Computed values

We ran PBEsol on Al replacing Si in InNaSi2O6 (space group C2/c) (1 in 8) and found that its substitution energy E_sub is 2.55 eV.
When Cd replacing Sc in Sc3GaO6 (scandium gallium oxide) (space group R-3) (1 in 12) is calculated with r²SCAN+rVV10, the substitution energy E_sub is 8.50 eV.
When Cr replacing P in silver thiophosphate (space group Pmn2_1) (1 in 4) is calculated with LDA (remark: doubtful: it includes the strain energy of another functional's geometry), the substitution energy E_sub is -0.14 eV.
When In replacing Si (8-fold site) in BaPd6Si4 (barium palladium silicide) (space group P-6m2) (1 in 12) is calculated with PBEsol, the substitution energy E_sub is 0.62 eV.
When W replacing Cr in CrFe2Al intermetallic (space group P4/mmm) (1 in 8) is calculated with r2SCAN (remark: doubtful: the cells may be in different spin or electronic states, so their differences needn't come from the stated change), the substitution energy E_sub is -0.85 eV.
When In replacing Si in tetragonal silicon disulfide (space group I-42d) (1 in 16) is calculated with MACE-MPA-0 (machine-learned potential), the substitution energy E_sub is 1.05 eV.
When B substituting for P (4-fold site) in Sr2MnPt7P3 (space group F222) (1 in 6) is calculated with r²SCAN+rVV10 (remark: doubtful: it includes the strain energy of another functional's geometry), the substitution energy E_sub is 2.24 eV.
We ran r²SCAN+rVV10 on Zr replacing Al (13-fold site) in Fe3Al2Si3 (iron aluminum silicide) (space group P-1) (1 in 8) (remark: doubtful: it includes the strain energy of another functional's geometry) and found that its substitution energy E_sub is 1.29 eV.